DFT-PBEsol gives monoclinic Au₂Br₄Cl₂Hf [C2/m, monoclinic] a harmonic mean of the directional hole effective masses of 2.040 m_0. rev-vdW-DF2 predicts that rhombohedral BSe [R-3m, rhombohedral] (at 1.5 GPa) has an average volume per atom of 15.7 Å³ per atom.